{"compound": "LuLi4Ag", "space_group": "P6/mmm", "method": "hybrid DFT (HSE06)", "formation enthalpy [eV per atom]": 0.01}
{"compound": "AgLiBi₂Ba₂S₂Se₄", "space_group": "Amm2, #38", "method": "DFT (r2SCAN)", "formation enthalpy [eV per atom]": -1.23}
{"compound": "NiCaSi₃", "space_group": "I4mm, #107", "method": "DFT (r2SCAN)", "formation enthalpy [eV per atom]": -0.49}
{"compound": "NbLiSO", "space_group": "C2/m, #12", "method": "WC", "remark": "doubtful: it includes the strain energy of another functional's geometry", "formation enthalpy [eV per atom]": -1.88}